Compound & Space group & Case & Theory & Remark & Result \\
\hline
Hf₂Te & C2/m & (100) surface plane, 7.5 Å film & r2SCAN meta-GGA & - & avg. NN distance rNN 2.921 Å; film thickness (nucleus to nucleus) 5.156 Å; minimum distance between any two atoms 2.883 Å \\
In₃PtSn₂Y₃ & P-62m & (10-10) surface plane, 6.5 Å film & r2SCAN meta-GGA & - & avg. NN distance rNN 2.903 Å; film thickness (nucleus to nucleus) 4.811 Å; minimum distance between any two atoms 2.850 Å \\
Al₂LuNi & Cmcm & (001) surface plane, 13.5 Å film & r2SCAN meta-GGA & - & avg. NN distance rNN 2.493 Å; film thickness (nucleus to nucleus) 12.66 Å; minimum distance between any two atoms 2.387 Å \\
Ag₂AuPt & Pmm2 & (110) surface plane, 4.6 Å film & r2SCAN meta-GGA & - & avg. NN distance rNN 2.793 Å; film thickness (nucleus to nucleus) 2.488 Å; minimum distance between any two atoms 2.626 Å \\
Fe2Pd8Ag & C2/m & (100) surface, 13.2 Å film & DFT (PBEsol) & - & avg. NN distance rNN 2.576 Å; film thickness (nucleus to nucleus) 11.98 Å; minimum distance between any two atoms 2.438 Å \\
CrRu₄Ti₃ & P4/mmm & (110) surface plane, 4.3 Å film & r2SCAN meta-GGA & doubtful & avg. NN distance rNN 2.504 Å; film thickness (nucleus to nucleus) 2.276 Å; minimum distance between any two atoms 2.481 Å \\
layered perovskite strontium orthotitanate & - & (001) surface plane, 18.8 Å film & DFT (PBEsol) & - & avg. NN distance rNN 2.114 Å; film thickness (nucleus to nucleus) 16.47 Å; minimum distance between any two atoms 1.938 Å \\
Cu₂LaSb₂Sr & P-3m1 & (11-20) surface plane, 4.4 Å film & r2SCAN meta-GGA & - & avg. NN distance rNN 2.701 Å; film thickness (nucleus to nucleus) 2.548 Å; minimum distance between any two atoms 2.530 Å \\
CaLa₄N₄ & I4/m & (001) surface plane, 10.5 Å film & r2SCAN meta-GGA & - & avg. NN distance rNN 2.385 Å; film thickness (nucleus to nucleus) 8.105 Å; minimum distance between any two atoms 2.356 Å \\
Ge₅SSe₃Te & R3m & (11-20) surface plane, 7.9 Å film & HSE06 hybrid DFT & - & avg. NN distance rNN 2.539 Å; film thickness (nucleus to nucleus) 6.381 Å; minimum distance between any two atoms 2.328 Å \\
Cu4Al & P21/m & (010) surface, 8.3 Å film & r2SCAN meta-GGA & - & avg. NN distance rNN 2.535 Å; film thickness (nucleus to nucleus) 6.420 Å; minimum distance between any two atoms 2.527 Å \\
AgMgRbTe₂ & I-4m2 & (100) surface plane, 9.0 Å film & HSE06 hybrid DFT & - & avg. NN distance rNN 2.941 Å; minimum distance between any two atoms 2.678 Å \\
bct Sn & I4/mmm & (101) surface, 7.7 Å film & r2SCAN meta-GGA & - & avg. NN distance rNN 3.073 Å; film thickness (nucleus to nucleus) 4.756 Å; minimum distance between any two atoms 3.073 Å \\
AsCTi₂ & R-3m & (11-20) surface plane, 7.9 Å film & r2SCAN meta-GGA & - & avg. NN distance rNN 2.214 Å; film thickness (nucleus to nucleus) 7.285 Å; minimum distance between any two atoms 2.041 Å \\
As₂K₂PbSn & P3m1 & (11-20) surface plane, 10.5 Å film & HSE06 hybrid DFT & - & avg. NN distance rNN 2.881 Å; film thickness (nucleus to nucleus) 9.288 Å; minimum distance between any two atoms 2.545 Å \\
CdI₄V & C2/m & ultrathin sheet, 1 layer & HSE06+D3 & - & avg. NN distance rNN 2.892 Å; thickness excluding van der Waals radii 3.361 Å; cell length a 4.184 Å; lattice constant b 7.281 Å \\
sodium azide (NaN₃) & R-3m & (11-20) surface plane, 10.9 Å film & HSE06 hybrid DFT & - & avg. NN distance rNN 1.485 Å; film thickness (nucleus to nucleus) 9.152 Å; minimum distance between any two atoms 1.165 Å \\
WSnS2Se2 & Cm & sheet, 3 layers & r2SCAN+rVV10 & - & avg. NN distance rNN 2.486 Å; thickness excluding van der Waals radii 15.57 Å; mean spacing of neighbouring layers 6.167 Å \\
GeHf & Cmcm & (001) surface plane, 9.6 Å film & r2SCAN meta-GGA & - & avg. NN distance rNN 2.646 Å; film thickness (nucleus to nucleus) 8.018 Å; minimum distance between any two atoms 2.596 Å \\
Pd₂RhV₂ & I4/mmm & (110) surface plane, 7.6 Å film & r2SCAN meta-GGA & - & avg. NN distance rNN 2.529 Å; film thickness (nucleus to nucleus) 5.965 Å; minimum distance between any two atoms 2.418 Å \\
alumina (Al₂O₃) & P2₁/c & (010) surface plane, 18.0 Å film & HSE06 hybrid DFT & - & avg. NN distance rNN 1.777 Å; film thickness (nucleus to nucleus) 16.84 Å; minimum distance between any two atoms 1.672 Å \\
MnNb₂Si₂ & P4/mbm & (100) surface plane, 12.6 Å film & r2SCAN meta-GGA & not the ground state & avg. NN distance rNN 2.483 Å; film thickness (nucleus to nucleus) 11.65 Å; minimum distance between any two atoms 2.367 Å \\
CdCu₂S₂SiTe₂ & Fmm2 & (110) surface plane, 11.5 Å film & r2SCAN meta-GGA & - & avg. NN distance rNN 2.310 Å; film thickness (nucleus to nucleus) 11.50 Å; minimum distance between any two atoms 2.067 Å \\
Al₃MnNi₂ & - & (110)-oriented slab, about 8 Å thick, with Ga for the outermost Al & DFT (PBEsol) & - & avg. NN distance rNN 2.452 Å; thickness excluding van der Waals radii 6.318 Å; distance from a substituent to the closest unsubstituted atom of the slab 2.456 Å \\